optB86b-vdW run on BiTi₂NCl₂ [No. 164] finished: formation energy = -1.47 eV per atom
r2SCAN run on KSiP [No. 186] finished: net magnetic moment = 0.00 μB per atom
HSE06 run on HeCa₂Si [No. 225] finished: calculated band gap = 2.32 eV
harmonic phonons in HSE06 (as a correction to r2SCAN's) run on Cs₄Cu₂PdS₆ [No. 12], element: Cu finished: lowest optical phonon at Γ (negative if imaginary) by HSE06 = 17 cm⁻¹, highest phonon at Γ without the LO shift by HSE06 = 392 cm⁻¹, lowest phonon among the waves that double the cell (negative if imaginary) by HSE06 = 9 cm⁻¹, most imaginary phonon (negative, or 0 if there is none) by HSE06 = 0 cm⁻¹, top of the phonon spectrum by HSE06 = 400 cm⁻¹, mean phonon frequency by HSE06 = 160 cm⁻¹